Calculated properties

Crystal & Space group & Case & Method & Surface energy σ [J/m^2] \\
\hline
δ-Ni2Al3 & No. 164 & (01-11) surface, Al-terminated, with Ni beneath & r2SCAN meta-GGA & 1.84 \\
Fe-Ga compound FeGa5 & No. 140 & (101) surface, terminated by half a plane of Ga, with Ga beneath & r2SCAN meta-GGA & 0.99 \\
SnNb5Se8 & C2/m & (31-3) surface, ending in Nb (out of NbSe2) over Se, Se, 2 Se (out of NbSe2) and SnNb3 & r2SCAN meta-GGA & 0.64 \\
Heusler YAu2In & No. 225 & (110) surface, YAu2In-terminated, with YAu2In beneath & r2SCAN meta-GGA & 1.03 \\